DFT results

Formula & Space group & Case & Functional & Remark & Result \\
\hline
cleavage by aqueous H₃PO₄ of the Ta–N bond in a TaO(OH)₂-NHTaO(OH)₂ cluster modeling the oxidized surface of tantalum nitride & - & pathway with the entering group first bound to the metal, at 1 M etchant with 3 more explicit waters & LC-ωPBE-D3(BJ)/SMD//B3LYP-D4 & this method missed its lab check; the change with temperature is unreliable; another path, with a much lower barrier, may be taken instead; rough, as its top isn't a saddle; the metal has fewer neighbors than in many solids, so may react far more easily than its film; the metal may hold too few waters; ωB97M-V's barriers on metals are below measured ones; forms with a further bridge, which can be much lower, were left out & log10 of the pseudo-first-order Eyring rate constant per bond in s⁻¹ at 80 °C and 1 mol/L etchant 5.7; log10 of the pseudo-first-order Eyring rate constant per bond in s⁻¹ at 160 °C and 1 mol/L etchant 7.2 \\
otherwise H-covered Si(110) & - & band of the antisymmetric deformation of GeH3 bonded to Si (mixed with the antisymmetric deformation of GeH3 bonded to Ge; 2 modes per cell) at the reacting site after the step Ge2H6(g) → GeH3* + GeH3* (at two bonded surface atoms (bare Si and bare Ge)), 1.3 nm² cell & DFT-PBEsol & not checked against measurements; the product may have lower forms & I_IR per cell (E ⊥ surface) 3.6 km/mol \\
pristine (111) facet of Pt & - & ordered monolayer of the alcohol C18H38O (R-OH → RO* + ½ H2, R = octadecyl), molecular coverage 3.75 nm⁻², 1 per periodic cell & r2SCAN+rVV10 on rev-vdW-DF2 geometries & this kind of calculation missed its lab check; such changes were mostly too negative & Φ_coated − Φ_uncoated -1.03 eV \\
BN & F-43m & carbon–hydrogen complex (C_N–Hᵢ), charge -1, spin 1/2, about Cs symmetry, nucleus: N with 4 B at 1.54 to 1.58 Å, 3.65 Å from the atom with the most spin & PBEsol on HSE06 geometries & this charge is never the stable one & ¹⁴N isotropic hyperfine coupling constant 19.2 MHz; ¹⁴N dipolar HFCC A_dip (A∥ = A_iso + 2A_dip) 0.48 MHz; ¹⁴N nuclear quadrupole coupling constant -0.33 MHz; net unpaired spin inside the atomic Voronoi polyhedron 0.014 electrons \\
gas-phase formation of Ti(OH)₃I and HI from Ti(OH)₂I₂ and H₂O by protonolysis & - & - & transition-state theory with Eckart tunneling on PBE0-D3(BJ)//ωB97X-D3(BJ) & the same calculation in ωB97M-V missed its lab check on rates & log10 rate constant (cm3 molecule-1 s-1, 100 °C, high-P limit) -15.8; log10 rate constant (cm3 molecule-1 s-1, 200 °C, high-P limit) -15.3; log10 rate constant (cm3 molecule-1 s-1, 300 °C, high-P limit) -15.0; log10 rate constant (cm3 molecule-1 s-1, 400 °C, high-P limit) -14.7 \\
gaseous TeCl(OSiMe3) & - & name: chloro(trimethylsiloxo)tellurium & ωB97M-V//ωB97X-D3(BJ) & not checked against measurements & ionization energy without geometry relaxation 8.29 eV; ionization energy (adiabatic) 7.96 eV; vertical EA 0.43 eV; EA (adiabatic) 2.16 eV; VDE (anion) 3.56 eV \\
homogeneous gas reaction in which Zr(CH₃)₂Cl₂ and Al(CH₃)₃ swap ligands to yield Zr(CH₃)₃Cl and Al(CH₃)₂Cl & - & - & PW6B95-D3(BJ)//ωB97X-D3(BJ) & not checked against measurements & 298 K reaction enthalpy 36.8 kJ mol⁻¹ \\
hexagonal La₂O₃ & P-3m1 & nitrogen–strontium complex (N_O–Sr_La), charge +3, at a 4-fold site of O, C1 but nearly Cs symmetry, local vibrational mode: the highest of 3 & RPBE at r2SCAN's lattice & its lab check passed, but had no case like this & harmonic wavenumber ν̃ 1043 cm-1 \\